Simulation summary

At the AMSET (on r2SCAN's bands) level, Sr3SnS4 (R3m) (wavelength: 580, thickness: 500, diameter: 5, bias: 0, gap: HSE06, bands: semilocal) shows an electron mobility in the photodiode of 70.5 cm2/V·s and a mobility μ_p of holes in the photodiode material of 106.5 cm2/V·s. At the AMSET (on HSE06's bands) level, HgAl2SiSb4 (I-4) (wavelength: 940, thickness: 600, diameter: 5, bias: 1.2, gap: HSE06, bands: hse06) shows an electron mobility in the photodiode of 899.4 cm2/V·s and a mobility μ_p of holes in the photodiode material of 424.6 cm2/V·s. At the AMSET (on r2SCAN's bands) level, BeIrSbTe2 (Pca2_1) (wavelength: 430, thickness: 500, diameter: 20, bias: 1.2, gap: HSE06, bands: semilocal) shows an electron mobility in the photodiode of 74.1 cm2/V·s and a mobility μ_p of holes in the photodiode material of 50.7 cm2/V·s. According to a device simulation on DFT inputs, In2Al3BiSb4 (R3m) (wavelength: 980, thickness: 1000, diameter: 20, bias: 1, gap: HSE06, bands: hse06, electron mobility: 3200, hole mobility: 50) (remark: with an input set by hand) has an electron mobility in the photodiode of 3200.0 cm2/V·s and a mobility μ_p of holes in the photodiode material of 50.0 cm2/V·s.